DFT results

PBE predicts that a neutral O-site vacancy (VO) (site 1 of 2) in SiO2 (silicon dioxide) (P6322, #182) (36-atom cell, O-rich growth conditions) has an E_f of 5.05 eV.
PBEsol gives neutral interstitial B (B_{i}) in YB6 (yttrium hexaboride) (Pm-3m, #221) (28-atom cell, Y-rich growth conditions) an E_f of 3.91 eV.
PBEsol gives a neutral As antisite on the Sb site (AsSb) (site 3 of 5) in Ga3Al3AsSb5 (P1, #1) (24-atom host supercell, chemical potentials taken from the elemental phases) (remark: doubtful: it includes the strain energy of another functional's geometry) an E_f of -0.70 eV.
rSCAN predicts that the neutral H interstitial (H_{i}) in TiMoS3Se (P3m1, #156) (24-atom host supercell, chemical potentials taken from the elemental phases) (remark: doubtful: it includes the strain energy of another functional's geometry) has an E_f of 0.20 eV.
PET-OMat-S (machine-learned potential) predicts that a neutral Na-site vacancy (VNa) (next to 6 Br) in Na2NBr (P-6m2, #187) (32-atom host supercell, chemical potentials taken from the elemental phases) has an E_f of 0.61 eV.
PET-MAD-S 1.6 (machine-learned potential) gives a neutral Ti-site vacancy (VTi) in TiW (Cmmm, #65) (32-atom cell, W-rich growth conditions) an E_f of 2.93 eV.
PBE gives a neutral Al vacancy in GaAlAs2 (P2/m) (32-atom cell, from the pure elements) (remark: doubtful: it includes the strain energy of another functional's geometry) an E_f of 2.09 eV.
r²SCAN gives a neutral Sb antisite on the As site (SbAs) in Ga2AsSb (P3m1, #156) (36-atom host supercell, chemical potentials taken from the elemental phases) (remark: doubtful: it includes the strain energy of another functional's geometry) an E_f of 0.19 eV.